DFT results

| crystal | system | theory | remark | result |
|---|---|---|---|---|
| the aqueous cleavage of the Si-H bond of SiH2(SiH3)-H (a cluster model of silicon) by HF2⁻ with NH4⁺ | 3 further explicit waters, etchant at 1 mol/L, its parts already together, associative path | B3LYP-D4/C-PCM | this method missed its lab check | free energy difference at 25 °C between the two points that fix the ωB97M-V barrier (upper minus lower) 89.7 kJ/mol |
| SiHCl2 adsorbed on Ru/Si-terminated CsCl-type RuSi(110) precovered with 16.5 Ru per nm² | 0.97 nm² cell | RPBE//rev-vdW-DF2 | the same calculation in rev-vdW-DF2 missed its lab check on clean surfaces; the surface itself rearranges; the program warned about an electronic state; an adsorbed state may be short-lived | ΔE_f (vs. HCl(g), SiH4(g), H2(g)) -2.55 eV; shift in adsorption energy vs. the clean surface (positive if weaker) -0.39 eV |
| layered hexagonal GaN alloyed with Gd (33.3% of the cation sublattice), flat layers imposed | epitaxially strained to the (0001) plane of the wurtzite phase at +2% biaxial strain, single Ga32Gd16N48 SQS | r²SCAN+rVV10 | - | mean Bader charge on Ga atoms 1.61 e; mean Bader charge on Gd atoms 1.89 e; mean Bader charge on N atoms -1.71 e |
| amorphous In-Ga-Zn oxide (In:Ga:Zn = 3:1:1) | Zn atom (bonded to 4 O; 2.61 Å from the defect) at interstitial H (charge +1; as a hydroxyl; nearest metals In at 2.5 Å, Ga at 2.6 Å, Zn at 2.6 Å, In at 2.6 Å and In at 2.7 Å) | r²SCAN | not checked against measurements; a learned potential made the glass; without the cell's charged background, about 0.2 eV higher per unit of positive charge; with the core hole its sign may differ | initial-state ΔBE(Zn 1s) vs. the Zn mean in the defect-free film -0.30 eV; change in the atom's initial-state Zn 1s binding energy on introducing the defect 0.20 eV |